DFT results

Crystal  Symmetry  Theory  Width of the hyperbolic frequency range [eV]  Mean imaginary part of the interband dielectric function from 800 to 2500 nm
Zn2Al  P-3m1, #164  r²SCAN  0.00  86
Ni5AlP  P4/mmm, #123  r²SCAN  0.00  50
BaIrPd2Ga4  R-3m  r²SCAN  0.00  21
SrIr3Ga4  P4/mmm  r²SCAN  0.00  37
Ba2In5Ga3  P-4m2, #115  r²SCAN  0.00  34
InSe2  Cmcm, #63  r²SCAN  0.41  5.7
LaMg2Sn2  I4/mmm, #139  r²SCAN  0.00  23
PtCuSb4  P21/c  r²SCAN  0.00  37
Ca2AuGa2  C2/m, #12  r²SCAN  0.00  32
Sc2PdAgGa4  Amm2  r²SCAN  0.00  34
La2Ni5Zn5  Pmmm, #47  r²SCAN  0.00  39
Hf3Mo2Au  P4/mmm  r²SCAN  0.00  48
Ni2RhSe6  C2/m, #12  r2SCAN+rVV10  0.00  40
CuZrSnS4  Imma, #74  r²SCAN  0.06  4.0
TaNb4Zn  P4/mmm, #123  r²SCAN  0.00  53
AuBi  P63/mmc, #194  r2SCAN+rVV10  0.00  15
YZn2Al3  C2/m, #12  r²SCAN  0.00  55
CaAg4Ga2  R-3m, #166  r²SCAN  0.00  48
Sr3Mg2Al9  Immm, #71  r²SCAN  0.00  31
ScPt2Zn2  P21/m, #11  r²SCAN  0.00  36
YPd2Ga  P63/mmc, #194  r²SCAN  0.00  27
LuCu4Al  Cmmm  r²SCAN  0.00  30
RuRh2Pt  I-4m2, #119  r²SCAN  0.00  95
Sr2Pd4Sn3  Cmce  r²SCAN  0.00  39
Mg2Ir5GaSi2  P4/mbm, #127  r²SCAN  0.00  35
Ba3Zn9Ga2  Immm, #71  r²SCAN  0.00  42
YCuAu4Zn2  R-3m, #166  r²SCAN  0.00  41
YPdAs2  P4/nmm, #129  r²SCAN  0.00  47
CaSc2MgAu4  R-3m, #166  r²SCAN  0.00  42
Ba6Au5Sb  Immm, #71  r²SCAN  0.00  18
Mg2Zn3Ga  Cm  r²SCAN  0.00  37
Mg2Cu5Zn5  Pmmm, #47  r²SCAN  0.00  35